We ran DFT-r2SCAN on Al-site Mo at the [1-10] symmetric tilt Σ3 (111) grain boundary in CsCl-type RhAl (one solute atom per 0.61 nm²) (remark: not checked against measurements) and found that its E_seg,min (from a substitutional site in bulk RhAl, negative if bound) is -0.27 eV.